Computed values

With r2SCAN, we obtain for the (111) surface of CaC2-III (space group C2/m) a surface energy of 0.47 J/m2.

Calculations on tetragonal BiNd₂O₂ (space group I4/mmm) with PBEsol yield a volume of 21.8 Å³/atom.

With r2SCAN, we obtain for the (130) surface of Sc4HgS2 (space group Cmcm) a surface energy of 0.93 J/m2.

With r2SCAN, we obtain for a C40 titanium disilicide(101̄0) slab a surface energy of 1.92 J/m2.